Calculations on Hf4AuAgAl6 [C2/m] (-2% biaxial strain in the (001) plane) with PBEsol yield a V/N of 16.6 Å3/atom. Calculations on Al2AsSb [P-4m2] with LDA yield a V/N of 25.2 Å3/atom.